YCr2Si2 (I4/mmm)
functional: r²SCAN
shear elastic modulus: 70.6 GPa
Young's modulus (Y): 172 GPa

BiCs2F6Rb (Fm-3m, no. 225)
functional: r²SCAN
Debye-averaged speed of sound: 0.89 km/s
maximum sound velocity over all directions: 3.76 km/s
minimum acoustic velocity v_min over all propagation directions: 0.44 km/s
characteristic acoustic impedance of the polycrystalline material: 13.4 MRayl
Cahill–Watson–Pohl κL,min at T = 300 K: 0.34 W/(m K)

NaO3Ru (Fd-3m, no. 227)
functional: r²SCAN
site magnetic moment (max.): 1.41 μB
saturation magnetisation μ_0M_s: 0.00 T
E(lowest non-FM order) − E(FM): -115.4 meV per magnetic atom

BrI5MgTh (P1, no. 1)
functional: r2SCAN+U+rVV10
enthalpy of formation: -1.35 eV per atom

O2S2Sc2Zr (P63/mmc, no. 194)
functional: r²SCAN
volume: 14.8 Å³ per atom

As2BFO4 (P1, no. 1)
functional: GGA-PBE
volume: 18.5 Å³ per atom

Br2Cl8Pd5 (Cm, no. 8)
functional: r2SCAN+rVV10
volume: 23.3 Å³ per atom

CrTiTaO6 (P42nm)
functional: r2SCAN+U
shear elastic modulus: 114 GPa
Young's modulus (Y): 295 GPa

SbTi2V (P42/mmc, no. 131), no spin
functional: r²SCAN
enthalpy of formation: -0.34 eV per atom

Co4O5Zn (I-4, no. 82)
functional: r2SCAN+U
E(lowest non-FM order) − E(FM): -64 meV per magnetic atom

CuLi5O2S (P4/mmm, no. 123)
functional: the RPA on the volume (on PBEsol's orbitals)
V_RPA: 12.41 Å³ per atom

MnCrB2O5 (P-1)
functional: r2SCAN+U+rVV10
volume: 10.5 Å³ per atom